Calculated properties

We ran ωB97X-D3(BJ) on gaseous YCl3(NMe3)⁺ (doublet, in loosely held pieces, cation of: trichloro(trimethylamine)yttrium) and found that its shortest Y-Cl distance is 2.420 Å and its Y-N distance is 4.102 Å.

When Gd/F co-substituted anatase TiO2 with 1 Gd on the Ti sublattice and 1 F on the O sublattice per 16 f.u. (lowest-energy ordering found, zero-stress cell, space group Pm, a and b of the ideal anatase cell chosen so that a ≤ b, single domain at 0 K under fixed strain) is calculated with GGA-PBEsol (remark: the same calculation in r2SCAN+rVV10 missed its lab check; functionals give different space groups; the cell is polar, so this may be a frozen ferroelectric's response), the mean static permittivity is 51.3, the static permittivity along a is 57.2, the static permittivity along b is 68.4 and the static permittivity along c is 28.2.

When the reaction SiHCl3(g) → SiCl3* + H* (dissociative adsorption) at the two atoms of one dimer (bare Ge and bare Ge) on otherwise Cl-covered Ge(001)-2×1 (2.56 nm² cell) is calculated with HSE06-D3(BJ)//r2SCAN+rVV10 with a ωB97M-V cluster correction (remark: not checked against measurements), the adsorption energy before reaction (negative if bound) is -0.81 eV and the reaction energy (from the separated reactants to the product) is -1.69 eV.

When the aqueous AlCl2(H2O)-OAl(OH)2(H2O) + HF2⁻ reaction (Al–O cleavage, Al2O3 cluster model) (1 M etchant, 3 more waters treated explicitly, bond from the metal to the incoming group forms first) is calculated with ωB97M-V/SMD//B3LYP-D4 (remark: this method missed its lab check; the metal has fewer neighbors than in many solids, so may react far more easily than its film; the metal may hold too few waters; ωB97M-V's barriers on metals are below measured ones; forms with a further bridge, which can be much lower, were left out), the Gibbs energy barrier at 25 °C (largest rise from the reactants or any minimum reached first) is 36.9 kJ/mol and the log10 of the Eyring rate per bond in s⁻¹ (25 °C, 1 mol/L of etchant) is 6.3.

When a freestanding 1.77-nm-thick (111)-oriented thin film of cobalt monosilicide (CoSi) [P213, no. 198] (asymmetric slab of 28 atomic layers, Co-terminated top surface cut 0.71 Å above the next Si layer, T = 300 K, transport along [10-1]) is calculated with r²SCAN (remark: not checked against measurements; magnetic here, unlike the bulk, perhaps spuriously; functionals differ widely on its moments), the ballistic conductance per width (Fermi level shifted by -0.2 eV) is 3.15 G₀/nm, the ballistic conductance per width (Fermi level shifted by -0.1 eV) is 1.93 G₀/nm, the ballistic conductance per width (Fermi level shifted by +0.1 eV) is 2.21 G₀/nm and the ballistic conductance per width (Fermi level shifted by +0.2 eV) is 3.67 G₀/nm.

We ran HSE06 on an O vacancy with added Cl near the interface of SiO2 on the polar faces of GaN (0.7 Å into the amorphous SiO2 from interface 1, the Ga face, (0001), of GaN against SiO2) (remark: one site in one model; not checked against measurements) and found that its passivation reaction energy (negative if exothermic) exchanging atoms with Cl2 molecules (Fermi level at mid-gap of GaN) is -2.78 eV and its passivation reaction energy (negative if exothermic) from HCl, releasing 1/2 H2 (Fermi level at mid-gap of GaN) is -1.80 eV.

When a vacant Al site next to a Ge atom occupying an Al lattice site (VAl–GeAl) in wurtzite aluminum nitride [P63mc, no. 186] (charge +1, spin 3/2, about Cs symmetry, nucleus: N with 3 Al at 1.88 Å, 3.48 Å from the atom with the most spin) is calculated with DD-PBE0 on HSE06 geometries, the isotropic ¹⁴N hyperfine coupling a is 8.60 MHz, the axial ¹⁴N hyperfine coupling b (A∥ = a + 2b) is 12.2 MHz, the quadrupole coupling eQVzz/h of ¹⁴N is 5.42 MHz and the net spin on the atom (in its Voronoi cell) is 0.806 electrons.

When rock salt Zn0.67Mg0.33O with uncompensated vacancies on 4.17% of the O sites (stress-free, one quasi-random Zn32Mg16O46 cell) is calculated with r2SCAN+rVV10 (remark: the same calculation in HSE06 missed its lab check), the calculated band gap (counting any defect levels) is 1.33 eV.

We ran r2SCAN with semicore states on an O atom (bonded to 3 In at 2.05 to 2.15 Å) in amorphous In-Ga mixed oxide with a molar In-to-Ga ratio of 3:1 (quenched, defect-free, sample ID 7) (remark: such values missed their lab check; a learned potential made the glass) and found that its quadrupole coupling C_Q of ¹⁷O is 4.38 MHz.

When an O atom (bonded to 4 Zn; 2.44 Å from the defect) at interstitial H (charge +1; as a hydroxyl; nearest metals Zn at 2.4 Å, Zn at 2.4 Å, Zn at 2.5 Å, Zn at 2.6 Å and In at 2.8 Å) in amorphous In-Zn mixed oxide with a molar In-to-Zn ratio of 1:2 is calculated with r²SCAN (remark: such values missed their lab check; a learned potential made the glass), the quadrupole coupling C_Q of ¹⁷O is -2.61 MHz and the field-gradient asymmetry η is 0.34.

We ran harmonic transition-state theory on RPBE//rev-vdW-DF2 on scission of Si3H8* into SiH3SiH2* and SiH3* on Si-terminated MoSi2 (112) in its tetragonal form, precovered with 4.0 N(CH3)2 per nm² (in-plane cell area 1.24 nm²) (remark: only an estimate, as no saddle converged; the reactant is unbound in this method, so this means little) and found that its log10 of the forward rate constant in s⁻¹ (200 °C) is -14.7, its log10 of the forward rate constant in s⁻¹ (300 °C) is -10.1 and its log10 of the forward rate constant in s⁻¹ (400 °C) is -7.0.

When an O atom (bonded to 3 Ga; 1.62 Å from the defect) at interstitial H (charge -1; as a hydroxyl; nearest metals Zn at 2.4 Å, Ga at 2.4 Å, Ga at 2.4 Å, Ga at 2.5 Å and Ga at 2.7 Å) in amorphous In-Ga-Zn oxide (In:Ga:Zn = 1:4:1) is calculated with HSE06 on r2SCAN geometries (remark: such values missed their lab check; a learned potential made the glass; metals trap two of the electrons, and in HSE06 such forms are almost never as stable as charge +1; includes a lasting rearrangement of the glass), the quadrupole coupling C_Q of ¹⁷O is 5.34 MHz.

When a Ga atom (bonded to 5 O; 3.29 Å from the defect) at interstitial H (charge +1; as a hydroxyl; nearest metals Ga at 2.5 Å, In at 2.6 Å, Ga at 2.6 Å, In at 2.7 Å and In at 2.9 Å) in amorphous In-Ga mixed oxide with a molar In-to-Ga ratio of 1:2 is calculated with LAK on r2SCAN geometries (remark: such values missed their lab check; a learned potential made the glass), the quadrupole coupling C_Q of ⁷¹Ga is -13.7 MHz.

We ran PBE0-D3(BJ)//ωB97X-D3(BJ) on the gas-phase adduct of NbCl5 with CH3CH2OH preceding protonolysis to Nb(CH3CH2O)Cl4 and HCl (singlet spin state) (remark: not checked against measurements) and found that its enthalpy at 298 K relative to the separated reactants is -77.3 kJ/mol.

When the reaction OMe* + H* → MeOH (ligand's removal by adsorbed hydrogen; following MeOH → OMe* + H*) on bare Al(111) (1.10 nm² cell) is calculated with r2SCAN+rVV10, the zero-point correction to the activation barrier is -0.04 eV and the zero-point correction to the reaction energy (to the separated products) is 0.12 eV.

We ran r2SCAN-D4/SMD//B3LYP-D4 on the reaction Br2 + Se(GeH3)(GeH2OH) → SeBr(GeH3) + GeH2Br(OH) in aqueous solution (1 M in pure H2O, no dissociation, no explicit solvent waters) (remark: checked against only a few measurements) and found that its Gibbs energy of reaction at 25 °C is -100.6 kJ/mol.